compound, space group, case, functional, remark, result
TaAl intermetallic, "Cmcm, #63", -, DFT-PBEsol, -, volume 16.4 Å³/atom
bismuth tantalum selenide BiTaSe₄, "I4₁/a, #88", -, DFT-r2SCAN, without LO-TO splitting, top optical phonon 258 cm-1
AgScS2, P-4m2, -, vdW-DF, -, volume 26.0 Å³/atom
Ge₄RuP₄, "P1, #1", "(001) plane strained biaxially by +3%, remaining dimensions unchanged", DFT-r2SCAN, without LO-TO splitting, top optical phonon 389 cm-1
ruthenium silicide Ru₂Si, "Fm3̄m, #225", -, DFT-HSE06, -, energy of formation -0.13 eV/atom
lithium silver indium oxide LiAg₂In₃O₆, "C2/m, #12", -, DFT-r2SCAN, doubtful, mean electronic relative permittivity 4.406; long-wavelength refractive index (mean over directions) 2.099
K2Bi2O2SSe, P4mm, -, HSE06+D3(BJ), -, calculated band gap 1.33 eV
ordered Cs₀.₅Li₀.₅I, "Immm, #71", -, DFT-r2SCAN, -, energy of formation -1.71 eV/atom
Rb₃TeO₃F₃, "R3, #146", -, DFT-PBEsol, -, bulk modulus 32 GPa
ordered Ta₀.₅Nb₀.₅W, "Fm3̄m, #225", -, mBEEF, -, energy of formation -0.08 eV/atom
NbS2, R-3m, -1.5% biaxial strain in the (0001) plane, rVV10, -, volume 19.9 Å³/atom
zinc zirconium nitride Zn₂ZrN₂, "P3̄m1, #164", -, DFT-HSE06, without LO-TO splitting, top optical phonon 584 cm-1
barium scandium oxide Ba₃Sc₄O₉, "R3̄, #148", -, rVV10, doubtful: it includes the strain energy of another functional's geometry, energy of formation -3.47 eV/atom
YHBrI, "P6₃mc, #186", "+2% [0001] uniaxial strain, lateral dimensions fixed", HSE06+D3, -, "calculated smallest direct gap 4.289 eV; energy relative to the unstrained cell 0.342 meV/atom; uniaxial stress, positive in tension 0.290 GPa"
VSrNO₂, "Ima2, #46", -, PET-OMAD-S (machine-learned potential), -, shear modulus (Hill average) 62.65 GPa; Young's modulus (Hill average) 159.5 GPa; Poisson's ratio (Hill average) 0.273; longitudinal speed of sound in a polycrystal 6.178 km/s; transverse speed of sound in a polycrystal 3.453 km/s; elastic Debye temperature 504.6 K
Ca₂AuPd intermetallic, "P4/mmm, #123", -, BLYP, -, energy of formation -0.98 eV/atom
Sr2ZnCdC4N8, Amm2, -, LAK, doubtful: it includes the strain energy of another functional's geometry, energy of formation -0.62 eV/atom
TaCu2, I4/mmm, -, BEEF-vdW, without LO-TO splitting, top optical phonon 212 cm-1
InAsO₃, "R3m, #160", -, RS-DDH, -, calculated band gap 5.31 eV
Ti₂ZnGa₅ intermetallic, "Cmmm, #65", -, PET-MAD-S 1.6 (machine-learned potential), -, bulk modulus 96 GPa
magnesium scandium tin oxide MgSc₂SnO₆, "R3, #146", 4 GPa, rigid-ion Morse (force field), -, volume 11.4 Å³/atom
Ir₂InSn intermetallic, "P4/mmm, #123", -, DFT-r2SCAN, -, phonon-limited resistivity at 300 K 10.8 μΩ cm
MoHfSi₂C₄, "P3m1, #156", (0001) in-plane biaxial strain of +2%, r2SCAN+SOC, "doubtful: the average over energy may be far from the value at the Fermi level itself, and can even change the other way", density of states within about 0.2 eV of the Fermi level 0.308 states/eV per atom
Ti₄IrAu intermetallic, "P4/mmm, #123", -, r2SCAN+D3(BJ)-ATM+SOC, -, density of states within about 0.2 eV of the Fermi level 0.451 states/eV per atom